Simulation summary

Mg3La2Zn3 in R3m, (11-20) surface, film 5.0 angstroms in thickness
functional: r2SCAN meta-GGA
surface energy: 0.96 J/m2

HfTiV2N4 in R3m, (11-20) surface, film 6.0 angstroms in thickness
functional: HSE06 hybrid DFT
work function: 3.22 eV

LiTl2GaF6 in P-3m1, neutral F vacancy, 30-atom cell
functional: evGW@r²SCAN
theoretical widest gap near the Fermi level: 3.753 eV
theoretical gap between filled and empty levels: 3.497 eV

HfFeIr2CoNiGa2 in I212121
functional: BEEF-vdW
net magnetic moment: 0.41 μB/atom

Y3NO3 in R-3m, neutral missing O atom, 28-atom supercell, elemental reference states
functional: r2SCAN meta-GGA
formation energy: 7.08 eV

Sn2Si5 in C2/m, (100) surface, film thickness: 16.4 Å, termination: H
functional: HSE06 hybrid DFT
electron affinity: 3.84 eV

Rh2Sn in Pnma
functional: rev-vdW-DF2
density of states within about 0.4 eV of the Fermi level: 0.741 states/eV per atom

In4S2Se3Te, isolated sheet
functional: HSE06 hybrid DFT
theoretical widest gap near the Fermi level: 0.892 eV
theoretical gap between filled and empty levels: 0.892 eV

magnesium sesquicarbide in Pnnm, (100) surface, film 13.2 angstroms in thickness
functional: HSE12s
ionization energy: 5.15 eV

Zr3Pt3AlGa2 in Amm2
functional: PET-OMAD-S (machine-learned potential)
formation energy: -1.02 eV/atom

SiAsS, neutral Si vacancy in a sheet, 36-atom cell
functional: SG4
electron affinity: 4.96 eV

Ba3Sr3Bi2SbCl3 in Cm
functional: HSE06 hybrid DFT
volume: 38.8 Å³/atom

L12-ordered Fe3Pt, (311) surface, film 6.6 angstroms in thickness
functional: r2SCAN meta-GGA
mean distance to the nearest neighbour: 2.512 Å
distance between the film's outermost nuclei: 5.530 Å
shortest distance between two atoms: 2.486 Å

SbSe2 in C2/m
functional: HSE12s
theoretical smallest direct gap: 1.419 eV

cubic Laves phase NbCr2, Ir at the Cr position, sublattice concentration 1/16
functional: HSEsol
density of states within about 0.4 eV of the Fermi level: 0.788 states/eV per atom

KSrBrI2 in Cmcm, S at the Br position, x_S = 25%
functional: DFT (PBEsol)
theoretical widest gap near the Fermi level: 3.304 eV
theoretical gap between filled and empty levels: 0.211 eV

Mg5Bi in P-62m, (10-10) surface, film 9.6 angstroms in thickness
functional: AM05
work function: 2.89 eV

Ge2Sb4S3Te5 in Cm, neutral S on the Sb site (next to 3 S and 3 Te), 42-atom supercell, elemental reference states
functional: r²SCAN+rVV10
formation energy: 1.27 eV

PdZn8 in I4/mmm
functional: SevenNet-0 (machine-learned potential)
lowest optical phonon at the zone centre (negative if imaginary): 51.09 cm⁻¹

MgCd4Se2Te3 in Cm
functional: DD-r²SCANH
theoretical widest gap near the Fermi level: 1.866 eV
theoretical gap between filled and empty levels: 1.866 eV

Hf2NbC3 in P-3m1
functional: DFT (PBEsol)
elastic constant C33: 517.7 GPa
elastic constant C44: 222.6 GPa
Poisson's ratio (Hill average): 0.199
longitudinal speed of sound in a polycrystal: 6.929 km/s
transverse speed of sound in a polycrystal: 4.249 km/s
elastic Debye temperature: 613.6 K

Zr3Zn4In2 in C2/m, (110) surface, film 7.9 angstroms in thickness
functional: DFT (PBEsol)
surface energy: 1.76 J/m2

Sn2Se3Te in Pm, isolated sheet, N = 2 layers
functional: mBEEF
remark: doubtful
ionization energy: 5.97 eV

ErSeO3Cl in Pnma, (010) surface, film 10.4 angstroms in thickness
functional: HSEsol
remark: doubtful
theoretical band gap: 5.16 eV

Mo5Cr3N8 in P3m1, S at the N position (site 7 of 8), x_S = 12.5%
functional: HSE06 hybrid DFT
density of states within about 0.4 eV of the Fermi level: 0.400 states/eV per atom

MnPd6Ni in P4/mmm, Ag at the Pd position (next to 2 Mn, 2 Ni and 8 Pd), sublattice concentration 1/24
functional: r2SCAN meta-GGA
remark: doubtful: the cells may be in different spin or electronic states, so their differences needn't come from the stated change
change in volume per atom: 0.767 %

WMoS3Se in P-3m1, I at the Se position, sublattice concentration 1/6
functional: HSE06+D3(BJ)
remark: doubtful
net spin moment of the cell: 0.500 μB
largest spin moment on one atom: 0.111 μB

CsRb2Ag3As2 in R-3m, neutral missing As atom, 32-atom simulation cell
functional: DFT-LDA
remark: doubtful
net spin moment of the cell: 0.001 μB
largest spin moment on one atom: 0.000 μB

Hf2TiNi4Ge4 in Immm, neutral missing Hf atom, 33-atom supercell, elemental reference states
functional: r2SCAN meta-GGA
formation energy: 3.68 eV

BaIr2GaSn in P4/nmm
functional: DFT (PBEsol)
lowest optical phonon at the zone centre (negative if imaginary): 49.97 cm⁻¹

Ni3In in P63/mmc, Sn substituting for Ni, 1 in 18
functional: HISS
remark: doubtful
net spin moment of the cell: 8.696 μB

HfPo in P6_3/mmc, neutral missing Po atom, supercell size: 36 atoms, chemical potential limit: Hf-rich
functional: DFT (PBEsol)
formation energy: 1.49 eV